{"formula": "HgZn4SSe4", "sg": "#160", "case": "+1% isotropic strain within the (10-10) plane", "xc": "PBEsol", "lowest optical phonon at the zone centre (negative if imaginary) [cm⁻¹]": 22.46}